Calculated properties

1. Y-doped wurtzite Al0.75Sc0.25N with Y on 16.7% of cation sites, (0001) film, +3% epitaxial strain, one Al28Sc12Y8N48 SQS supercell: r²SCAN+rVV10 (remark: this method missed its lab check) optical permittivity perpendicular to c 5.30, optical permittivity along c 5.55